DFT results

With DFT (r2SCAN), we obtain for MnCr₂Se₂S₂ in F4̄3m, no. 216 an other spins edge below the valence band top of 0.39 eV and an other spins edge above the conduction band bottom of 0.56 eV. With DFT (r2SCAN), we obtain for Ba₂PdPt₄Ge₃ in P4̄m2, no. 115 an interband ε2 (0.5 eV) of 74, an interband ε2 (0.75 eV) of 35, an interband ε2 (1 eV) of 28, an interband ε2 (1.25 eV) of 23, an interband ε2 (1.5 eV) of 18 and an interband ε2 (2 eV) of 13. With r²SCAN+rVV10, we obtain for NaTlNpBr₆ in P3̄1c, no. 163 an energy above hull of 22 meV/atom, a cohesive energy of 3.44 eV/atom and a density of 4.89 g/cm³. With DFT (r2SCAN), we obtain for Nb₂Zn in P4₂/mnm, no. 136 a mean Bader charge (Nb) of 0.33 e and a mean Bader charge (Zn) of -0.67 e.